DFT results

With harmonic transition-state theory on r2SCAN+rVV10//rev-vdW-DF2, we obtain for the reaction SiCl2F* → SiClF* + Cl* on Si-terminated NiSi2(111) (remark: the same calculation in rev-vdW-DF2 missed its lab check on barriers) a log10 of the forward rate constant in s⁻¹ (200 °C) of 2.6, a log10 of the forward rate constant in s⁻¹ (300 °C) of 4.4, a log10 of the forward rate constant in s⁻¹ (400 °C) of 5.6 and a log10 of the backward rate constant in s⁻¹ (300 °C, per site at unit coverages) of 5.9.
With harmonic transition-state theory on r2SCAN+rVV10//rev-vdW-DF2, we obtain for the conversion of adsorbed CH3N(CH3)CH2C(CH3)O and adsorbed oxygen into adsorbed CH3N(CH3)CH2C(CH2)O and adsorbed OH on Cu(111) (remark: the same calculation in rev-vdW-DF2 missed its lab check on barriers; a lower minimum lies just before the saddle) a log10 of the forward rate constant in s⁻¹ (200 °C, per site at unit coverages) of 11.6, a log10 of the forward rate constant in s⁻¹ (300 °C, per site at unit coverages) of 11.6 and a log10 of the forward rate constant in s⁻¹ (400 °C, per site at unit coverages) of 11.6.
Calculations on the reaction cyclo[CH(SiCl2)CHCHCHCH]* → (Cp)* + SiCl2* on Si-terminated ZrSi2(021) (axes c < a < b) with harmonic transition-state theory on optB88-vdW//rev-vdW-DF2 (remark: the same calculation in rev-vdW-DF2 missed its lab check on barriers) yield a log10 of the forward rate constant in s⁻¹ (200 °C) of 7.9, a log10 of the forward rate constant in s⁻¹ (300 °C) of 8.9, a log10 of the forward rate constant in s⁻¹ (400 °C) of 9.5 and a log10 of the backward rate constant in s⁻¹ (300 °C, per site at unit coverages) of 5.1.
With harmonic transition-state theory on rev-vdW-DF2, we obtain for the reaction N2H4* → 2 NH2* on N-terminated ε-TaN(10-11) (remark: this method missed its lab check on barriers) a log10 of the forward rate constant in s⁻¹ (200 °C) of 11.1, a log10 of the forward rate constant in s⁻¹ (300 °C) of 11.5, a log10 of the forward rate constant in s⁻¹ (400 °C) of 11.8, a log10 of the backward rate constant in s⁻¹ (300 °C, per site at unit coverages) of -22.3 and a log10 of the reaction probability per collision from the gas (300 °C) of 0.0.
With harmonic transition-state theory on optB88-vdW//rev-vdW-DF2, we obtain for the reaction Co(tmeda)Cl2* + Al(N(CH3)2)2* → Co(tmeda)Cl* + Al(N(CH3)2)2Cl* on Al/Co-terminated CoAl(110) (tmeda: tetramethylethylenediamine) (remark: the same calculation in rev-vdW-DF2 missed its lab check on barriers; close to its periodic image, so may depend on the cell's size; only an estimate, as no saddle converged) a log10 of the forward rate constant in s⁻¹ (200 °C, per site at unit coverages) of 5.5, a log10 of the forward rate constant in s⁻¹ (300 °C, per site at unit coverages) of 6.6, a log10 of the forward rate constant in s⁻¹ (400 °C, per site at unit coverages) of 7.4 and a log10 of the backward rate constant in s⁻¹ (300 °C, per site at unit coverages) of -1.7.
Calculations on the decomposition of NH2* to NH* + H* over silicon-terminated tetragonal MoSi2(112) with preadsorbed nitrogen (9.7 atoms/nm²) (1.24 nm² cell) with harmonic transition-state theory on r2SCAN+rVV10//rev-vdW-DF2 (remark: the same calculation in rev-vdW-DF2 missed its lab check on clean surfaces' barriers; the surface itself rearranges; the layer has a lower arrangement that the search missed; the barrier may be too high, as the path starts above the reactants' lowest state; may include a further rebuilding of the surface; the barrier may be too low, as DFT didn't follow the whole path) yield a log10 of the forward rate constant in s⁻¹ (200 °C) of -7.6, a log10 of the forward rate constant in s⁻¹ (300 °C) of -4.2 and a log10 of the forward rate constant in s⁻¹ (400 °C) of -1.7.
Calculations on the reaction RuCp(CO)* → Ru(CO)* + (Cp)* on Ru(0001) with harmonic transition-state theory on RPBE//rev-vdW-DF2 (remark: close to its periodic image, so may depend on the cell's size; DFT didn't follow the whole path) yield a log10 of the forward rate constant in s⁻¹ (200 °C) of -1.8, a log10 of the forward rate constant in s⁻¹ (300 °C) of 0.7, a log10 of the forward rate constant in s⁻¹ (400 °C) of 2.4 and a log10 of the backward rate constant in s⁻¹ (300 °C, per site at unit coverages) of 4.7.
With harmonic transition-state theory on r2SCAN+rVV10//rev-vdW-DF2, we obtain for the reaction chain-C6* → CCCCC* + C* on Si-terminated IrSi(011) (axes b < a < c) (chain-C6: a chain of bare carbon atoms) (remark: the same calculation in rev-vdW-DF2 missed its lab check on barriers) a log10 of the forward rate constant in s⁻¹ (200 °C) of -7.8, a log10 of the forward rate constant in s⁻¹ (300 °C) of -4.2, a log10 of the forward rate constant in s⁻¹ (400 °C) of -1.7 and a log10 of the backward rate constant in s⁻¹ (300 °C, per site at unit coverages) of 2.3.